Computed values

- BaPtO3 in #12: HSE06 calculated least direct gap 3.76 eV
- Ca2PbSnSi2O10 in #2: B3LYP calculated least direct gap 4.22 eV, density 4.98 g/cm³, energy above competing phases 33 meV/atom
- ordered In0.8Al0.2As in #160: HSE06 calculated least direct gap 0.68 eV, calculated band gap with spin-orbit coupling 0.56 eV, density 5.23 g/cm³, energy above competing phases 18 meV/atom
- Si9O17Te in #4: HSE06 calculated least direct gap 4.22 eV, calculated band gap with spin-orbit coupling 4.20 eV
- SrY2Te4 in #122: HSE06 calculated least direct gap 1.90 eV
- Ca2ZnTiO5 in #62: HSE06 calculated least direct gap 3.44 eV
- weberite-type La3TaO7: HSE06 calculated least direct gap 5.39 eV [experiment: band gap 4.6 eV (orthorhombic weberite)]
- ordered Ba0.25Ca0.75O2 in #13: HSE06 calculated least direct gap 4.19 eV, calculated band gap with spin-orbit coupling 4.20 eV
- BeB2O4 in #9: r2SCAN+U calculated least direct gap 8.65 eV
- Nb5V7O30 in P2: HSE06 calculated least direct gap 2.98 eV
- CoAlO3 in #161: r2SCAN0 calculated least direct gap 5.30 eV, density 5.35 g/cm³, energy above competing phases 64 meV/atom
- monazite-type LaAsO4: HSE06 calculated least direct gap 6.51 eV, density 5.53 g/cm³, energy above competing phases -168 meV/atom
- Ca16La7AlSb8O48 in #1: r2SCANh calculated least direct gap 4.60 eV, density 5.12 g/cm³
- AgAl27Sn14Te14 in P1: HSEsol calculated least direct gap 0.76 eV, calculated band gap with spin-orbit coupling 0.66 eV, density 4.32 g/cm³, energy above competing phases 108 meV/atom
- Ba2Mg4Ge3 in #189: HSE06 calculated least direct gap 0.28 eV, calculated band gap with spin-orbit coupling 0.00 eV
- BaSi2S5 in #122: HSE06 calculated least direct gap 3.93 eV, calculated band gap with spin-orbit coupling 3.91 eV